First-principles data

- Mg3S2Se in Immm, (100) surface plane, 5.6 Å film: HSE12s (remark: doubtful: it includes the strain energy of another functional's geometry) surface energy 1.06 J/m2
- strontium zinc oxide Sr2Zn3O5 in Immm, (010) surface plane, 8.4 Å film: HSE12s (remark: doubtful: it includes the strain energy of another functional's geometry) surface energy 0.72 J/m2
- ClMnS2Sb in Pnma, (010) surface plane, 3.8 Å film: HSE06 hybrid DFT (remark: not the ground state) surface energy 0.20 J/m2
- zirconium niobium nickel phosphide ZrNbNiP in P2_1/m, (010) surface plane, 8.9 Å film: HISS (remark: doubtful: it includes the strain energy of another functional's geometry) surface energy 2.58 J/m2
- Pd3CuGa2 in P4/mmm, (110) surface, 4.4 Å film: TM (remark: doubtful: it includes the strain energy of another functional's geometry) surface energy 1.44 J/m2
- intermetallic HfRhAl in Pnma, (010) surface plane, 8.5 Å film: r2SCAN meta-GGA surface energy 2.01 J/m2
- magnesium gold gallium selenide Mg2AuGaSe4 in I-42m, (100) surface plane, 11.9 Å film: PET-OMat-S (machine-learned potential) surface energy 0.43 J/m2
- indium copper oxide InCu3O2 in Cmce, (110) surface plane, 9.2 Å film: HSE06 hybrid DFT (remark: doubtful: it includes the strain energy of another functional's geometry) surface energy 0.50 J/m2
- MnSbSe2Br in Pnma, (001) surface, 12.7 Å film: HSE06 hybrid DFT (remark: not the ground state) surface energy 0.17 J/m2
- CsCl-type HfRu, (110) surface plane, 13.6 Å film: DFT (PBEsol) surface energy 2.57 J/m2
- barium iridium oxide Ba3IrO7 in P4/mbm, (100) surface plane, 7.8 Å film: SevenNet-0 (machine-learned potential) surface energy 0.28 J/m2
- intermetallic La3Pt2In3 in P-62m, (10-10) surface plane, 6.7 Å film: optPBE-vdW (remark: doubtful: it includes the strain energy of another functional's geometry) surface energy 1.14 J/m2